We ran HSE06+D3(BJ) on ZrMo₂Se₄Te₂ (Cm) and found that its density of states within about 0.2 eV of the Fermi level is 0.355 states/eV per atom.
We ran HSE06 on Al₆AsSb₅ (C2) and found that its shortest distance between two atoms is 2.497 Å.
When a Cu_Ti center in A15 Ti₃Ir (substituted fraction x = 1/24) is calculated with PBEsol, the density of states within about 0.4 eV of the Fermi level is 1.216 states/eV per atom.
We ran MACE-MPA-0 (machine-learned potential) on Se substituting for O (4-fold site) in T′-La2CuO4 (I4/mmm) (1 in 20) and found that its substitution energy is 4.91 eV.
We ran MACE-MPA-0+D3(BJ) (machine-learned potential) on a Si_Ga center (site 1 of 3) in In₃Ga₃P₅As (Pm) (substituted fraction x = 1/6) and found that its substitution energy is 1.00 eV.
We ran r2SCAN on B₆C (R-3m) (remark: doubtful: the average over energy may be far from the value at the Fermi level itself, and can even change the other way) and found that its density of states within about 0.4 eV of the Fermi level is 0.137 states/eV per atom.
When the (100) Cu₂HgSiS₄ surface (I-42m) (film thickness 5.4 Å) is calculated with HSE06, the calculated band gap is 1.79 eV.
We ran SevenNet-l3i5 (machine-learned potential) on a V_Ge⁰ center in Ru₂GeSn (P4/mmm) (32-site supercell, all Δμ = 0 relative to the elemental phases) (remark: doubtful: it relaxed to a cell whose proportions differ from the given one's by over 8%) and found that its formation energy is 1.54 eV.
When In3Al4P2As5 (Cm) is calculated with HSE06, the shear modulus (Hill average) is 39.29 GPa, the Young's modulus (Hill average) is 99.50 GPa, the Poisson's ratio (Hill average) is 0.266, the Vickers hardness (empirical estimate) is 5.934 GPa, the longitudinal speed of sound in a polycrystal is 5.339 km/s and the transverse speed of sound in a polycrystal is 3.014 km/s.
When a neutral S vacancy (site 3 of 5) in Pb7S5SeTe (Cm) (42-atom cell, from the pure elements) is calculated with r2SCAN+rVV10, the formation energy is 2.63 eV.
When a Mg_Zn⁰ center in Mg₃Pt₄Zn (I4/mmm) (cell size N_atoms = 32) is calculated with r2SCAN, the mean outward shift of the defect site's first shell of neighbours is 0.025 Å and the largest shift of a host atom is 0.029 Å.
When a Se_Mo⁰ center in MoVS₂Se₂ (P-6m2) (cell size N_atoms = 24) is calculated with rev-vdW-DF2, the density of states within about 0.4 eV of the Fermi level is 0.583 states/eV per atom, the spin polarisation near the Fermi level is -10.42 %, the net spin moment of the cell is 2.198 μB and the largest spin moment on one atom is 0.552 μB.
We ran PBEsol on a V_Zn⁰ center (next to 3 Pd, 4 Pt and 1 Zn) in Pt₃Pd₂Zn₄ (P-3m1) (36-site supercell, all Δμ = 0 relative to the elemental phases) and found that its formation energy is 1.97 eV.
When Ca2LaNi (P4mm) is calculated with MACE-MPA-0 (machine-learned potential), the bulk modulus is 25 GPa.
We ran HSE12 on the (100) TiAgIn surface (C2/m) (film thickness 14.3 Å) and found that its magnetic moment is 0.54 μB/atom.
When a V_Ca⁰ center in Cs₂CaSe₂ (C2/c) (cell size N_atoms = 30) is calculated with N12 (remark: doubtful: the moment doesn't fit the electron count, so bands are partly filled on this k-mesh), the net spin moment of the cell is 1.505 μB and the largest spin moment on one atom is 0.177 μB.
We ran PBEsol on Ra₂ZnBi₂ (Ibam) and found that its bulk modulus is 30 GPa.
We ran LDA on a V_Li⁰ center in RbLiBr₂ (Immm) (cell size N_atoms = 40) and found that its net spin moment of the cell is 1 μB and its largest spin moment on one atom is 0.303 μB.
When a Ba_Nb center in NbS (P3m1) (substituted fraction x = 1/18) is calculated with r2SCAN, the substitution energy is 2.30 eV.
When a Mn_Sn center in stannite Cu₂CdSnSe₄ (I-42m) (substituted fraction x = 1/4) is calculated with PBEsol+DMFT, the largest lasting moment of a d shell in the paramagnet is 4.608 μB and the largest instantaneous moment of a d shell is 4.657 μB.
We ran HSE06 on the (010) YScO₄ surface (Cm) (film thickness 7.1 Å) and found that its mean distance to the nearest neighbour is 1.865 Å, its distance between the film's outermost nuclei is 5.521 Å and its shortest distance between two atoms is 1.431 Å.
When a neutral Ge vacancy (5-fold site) in Ba2Pt4NiGe3 (P-4m2) (30-atom cell, from the pure elements) is calculated with PBEsol, the formation energy is 1.83 eV.
We ran r2SCAN on Hf substituting for Sc (next to 4 Cu, 7 Ga and 4 Sc) in Sc3Cu2Ga3 (Cmcm) (1 in 18) and found that its density of states within about 0.4 eV of the Fermi level is 0.561 states/eV per atom.
When MoAsP (P1) is calculated with LDA (remark: doubtful: it includes the strain energy of another functional's geometry), the energy of mixing from MoP2 and MoAs2 in the Cmc21 structure is 22.06 meV/atom.